Rb3BS3 (P2_1/c), interstitial H atom by the study of a defect in DD-RSH-CAM (on r2SCAN+rVV10's structures) => acceptor charge transition level (CTL) of the defect above E_V in DD-RSH-CAM 2.52 eV, distance of the deepest charge transition level from the closer band edge, calculated with DD-RSH-CAM 2.52 eV, DD-RSH-CAM donor ionization energy of interstitial hydrogen (level below E_C) 2.64 eV